First-principles data

At the GGA-PBEsol level, MgSiO₃ ilmenite shows an energy difference ΔE with respect to the C2/m phase of -139.8 meV atom⁻¹.
According to MS2, NaIn [R3̄m] (remark: doubtful: it includes the strain energy of another functional's geometry) has an energy difference ΔE with respect to the C2/m phase of 35.10 meV atom⁻¹.